Computed values

r2SCAN+rVV10 gives the reaction GaCl3(g) → GaCl2* + Cl* (dissociative adsorption; GaCl2 goes to the Sb atom and Cl to the Al atom) at two bonded surface atoms (bare Al and bare Sb) on clean AlSb(110) (1.61 nm² cell) (remark: the saddle may be that of another motion) a Bader net atomic charge on the reacting Sb atom, transition state of -1.15 e, a Bader net atomic charge on the reacting Al atom, transition state of 2.00 e, a Bader net atomic charge on the reacting Ga atom, transition state of 0.97 e and a Bader net atomic charge on the reacting Cl atom, transition state of -0.85 e.